DFT results

monoclinic PdNi2Ti2 (C2/m) was studied in hybrid DFT (HSE06), where its DOS within ~0.4 eV of EF equals 0.527 states/eV per atom.
Within DFT (PBEsol), InAl3P2Sb2 (Cm) (remark: doubtful) is found to have a mean clamped-ion dielectric constant of 11.37 and a zero-frequency electronic refractive index (directional average) of 3.372.